{"compound": "niobium trialuminide", "space_group": "I4/mmm", "system": "substitutional Mg on the Al site (MgAl), D0_22-ordered, aluminum site at Wyckoff 2b", "method": "PBEsol + defect scattering theory", "remark": "not checked against measurements; only the initial slope, as a whole at.% may add far less; may not be converged with the cell's size", "isotropic average of the dilute-limit defect resistivity per at.% [μΩ cm per at.%]": 13.5}